* Li$_{6}$Au$_{2}$IBr$_{3}$ (C2): LDA m$_{e}$* 0.53 m₀
* B$_{2}$PN (P-4m2): MACE-MPA-0 (machine-learned potential) (remark: doubtful: it relaxed to a cell whose proportions differ from the given one's by over 8%) bulk modulus K 167 GPa
* PdAgZn2 (Fm-3m): HSE06 enthalpy of formation -0.39 eV per atom
* Ca$_{4}$Zn (I4/mmm): HSE06 density of states within about 0.2 eV of the Fermi energy 0.859 states/eV per atom, modulus of rigidity (Hill average) 16.01 GPa, isotropic Young's modulus in the Voigt–Reuss–Hill (VRH) scheme 38.08 GPa, elastic constant C$_{11}$ 48.72 GPa, elastic constant C$_{12}$ 0.67 GPa, elastic constant C$_{13}$ 13.40 GPa
* MgRu$_{2}$Al$_{3}$ (P4/mmm): HSE06 density of states within about 0.2 eV of the Fermi energy 0.186 states/eV per atom, modulus of rigidity (Hill average) 96.23 GPa, isotropic Young's modulus in the Voigt–Reuss–Hill (VRH) scheme 230.4 GPa, elastic constant C$_{11}$ 306.9 GPa, elastic constant C$_{12}$ 86.52 GPa, elastic constant C$_{13}$ 78.07 GPa
* TaW$_{5}$ (Cmmm), at p = 6 GPa: r2SCAN+D3(BJ) density of states within about 0.2 eV of the Fermi energy 0.342 states/eV per atom
* SrMgAu2In2 (P-3m1): r2SCAN+SOC enthalpy of formation -0.61 eV per atom
* ScPt3Al2 (P4/mmm): RPA@r2SCAN enthalpy of formation -1.09 eV per atom